tetragonal Sc₂AuAl (P4/mmm) / r2SCAN / density 6.668 g/cm³ / mean distance to the nearest neighbour 2.925 Å / lattice constant a 3.357 Å / lattice constant c 6.937 Å / mean distance from the Al site to its 14 nearest neighbours 3.151 Å
hexagonal CuCoGe (P6̄2m) / PBEsol / volume 12 Å³ per atom
monoclinic In₄Bi₃PS₄ (Cm) / PBEsol / energy of formation -0.3 eV per atom
ZrWCoSi2 (I-4m2) / PBEsol+DMFT / calculated band gap 0.0 eV